First-principles data

In₂YBa (110) surface in P4/mmm, 11.0 Å slab
functional: r2SCAN+SOC
near-Fermi-level density of states (DOS, window half-width ≈ 0.2 eV): 0.490 states/eV per atom

Ir₂Ti₃Ge₃ (101̄0) surface in P6̄2m, 6.1 Å slab
functional: DFT-LDA
near-Fermi-level density of states (DOS, window half-width ≈ 0.2 eV): 0.850 states/eV per atom

Sn₂Ta (0001) surface in P6₄22, 14.8 Å slab
functional: r2SCAN+SOC
near-Fermi-level density of states (DOS, window half-width ≈ 0.2 eV): 0.662 states/eV per atom

PtRhScY (110) surface in P4mm, 9.4 Å slab
functional: HSE12s
remark: doubtful
near-Fermi-level density of states (DOS, window half-width ≈ 0.2 eV): 0.515 states/eV per atom

In₆PtSr₂ (0001) surface in P3̄m1, 12.6 Å slab
functional: HSE06 hybrid DFT
remark: doubtful
near-Fermi-level density of states (DOS, window half-width ≈ 0.2 eV): 0.570 states/eV per atom

ZrSc₄N₄ (100) surface in I4/m, 10.7 Å slab
functional: DFT (PBEsol)
near-Fermi-level density of states (DOS, window half-width ≈ 0.2 eV): 0.397 states/eV per atom

In₅Ag, (110) slab, ~9 Å thick
functional: v2-sregTM
remark: doubtful
near-Fermi-level density of states (DOS, window half-width ≈ 0.2 eV): 0.447 states/eV per atom

Cu8Ge in I4/mmm, (100) surface, 7.6 Å film
functional: vdW-DF3-opt1
near-Fermi-level density of states (DOS, window half-width ≈ 0.2 eV): 0.354 states/eV per atom